DFT-r2SCAN run on chalcopyrite As2CdGe (I-42d, no. 122), Li at the Ge position, dopant: Li, 25% finished: length of lattice vector c = 11.69 Å, doped-site bond distance d_avg, averaged over the 4 nearest neighbours = 2.491 Å, relative change in volume per atom = 0.130 %
r²SCAN+rVV10 run on As2Ge2Te5 (P-3m1, no. 164), Pb at the Te position (next to 3 As), dopant: Pb, 20% (remark: doubtful: two programs disagree under rev-vdW-DF2) finished: length of lattice vector c = 16.69 Å
rev-vdW-DF2 run on Sn2Te6Ti (P-31m, no. 162) (remark: doubtful) finished: length of lattice vector c = 5.838 Å
DFT-r2SCAN run on HgIn4Sb4Te (Cm) finished: length of lattice vector c = 19.15 Å, density ρ = 5.972 g/cm^3, ⟨d_NN⟩ = 2.819 Å, In–neighbour distance averaged over the 4 closest atoms = 2.840 Å
DFT-r2SCAN run on anatase O2Ti (I41/amd, no. 141), Ge at the O position, 1 of 20 replaced finished: length of lattice vector c = 9.667 Å, doped-site bond distance d_avg, averaged over the 3 nearest neighbours = 2.505 Å, relative change in volume per atom = 5.984 %
DFT-PBEsol run on PdTe2 (P-3m1), Zr substituting for Pd, 1 in 9 finished: length of lattice vector c = 5.176 Å, doped-site bond distance d_avg, averaged over the 6 nearest neighbours = 2.869 Å, relative change in volume per atom = 1.581 %
DFT-r2SCAN run on Ga4AlAsSb4 (Cm) finished: length of lattice vector c = 17.60 Å, density ρ = 5.186 g/cm^3, ⟨d_NN⟩ = 2.596 Å, Ga–neighbour distance averaged over the 4 closest atoms = 2.630 Å
DFT-r2SCAN run on PbVO3 (P4mm), N substituting for O (1-fold site), 16.7% N (remark: doubtful) finished: length of lattice vector c = 4.674 Å, avg. dopant–NN distance = 1.630 Å
DFT-HSE06 run on F5NaORb2Zr (I4mm, no. 107) (remark: doubtful: two programs disagree under PBEsol) finished: length of lattice vector c = 8.849 Å
DFT-r2SCAN run on CaInZn (P31m, no. 157), Ni at the Zn position, 1 of 9 replaced finished: length of lattice vector c = 4.592 Å, doped-site bond distance d_avg, averaged over the 6 nearest neighbours = 2.635 Å, relative change in volume per atom = -1.197 %
DFT-r2SCAN run on BiK3Nb2O9 (P-3m1, no. 164), Cl at the O position (next to 2 Nb), 1 of 18 replaced finished: length of lattice vector c = 7.199 Å, doped-site bond distance d_avg, averaged over the 2 nearest neighbours = 2.575 Å, relative change in volume per atom = 6.965 %
DFT-HSE06 run on scheelite-type BaMoO4 (I41/a), Zr substituting for Mo, 1 in 4 finished: length of lattice vector c = 12.70 Å, doped-site bond distance d_avg, averaged over the 4 nearest neighbours = 1.992 Å, relative change in volume per atom = 2.697 %